{"formula": "MnP-type PtGe", "sg": "Pnma", "case": "(001) surface, 12.2 Å thick film", "xc": "DFT (PBE)", "surface energy per unit area [J/m^2]": 1.1}
{"formula": "VNbO4", "sg": "P21/c", "xc": "r²SCAN+D3(BJ)", "net spin moment [Bohr magnetons per atom]": 0.3}